Calculated properties

ThCr2Si2-type BaRu2As2 in No. 139, zinc incorporated on the arsenic sublattice, 10% Zn doping by DFT (PBEsol) => density of states N(E) averaged over approximately E_F ± 0.4 eV 0.473 states/eV per atom
Al1 Ca2 Si1(010) surface in No. 38, 6.6 Å thick film by HISS => density of states N(E) averaged over approximately E_F ± 0.2 eV 0.401 states/eV per atom